First-principles data

Within r2SCAN, an O atom (neighbours Zn at 1.98 Å (which has 4 O), Zn at 2.04 Å (4 O), In at 2.16 Å (4 O), In at 2.17 Å (5 O); 3.47 Å from the defect) at an O vacancy holding one H (charge -1; as H on metal; the missing O was bonded to 1 In, 1 Ga and 1 Zn; nearest metals Ga at 1.7 Å, Zn at 1.9 Å, Zn at 2.9 Å, In at 3.2 Å and In at 3.6 Å) in amorphous InGaZnO₄ with a low mass density of 5.24 g cm⁻³ (remark: not checked against measurements; a learned potential made the glass; it may ionize in a larger cell; metals trap two of the electrons, and in HSE06 such forms are almost never as stable as charge +1; without the cell's charged background, about 0.2 eV higher per unit of positive charge; with the core hole its sign may differ) is found to have an O 1s XPS binding energy shift (initial-state approximation) referenced to the mean of all O sites in the defect-free film of -0.64 eV and a ΔE_B(O 1s, initial state) with respect to the same site in the defect-free cell of -0.51 eV.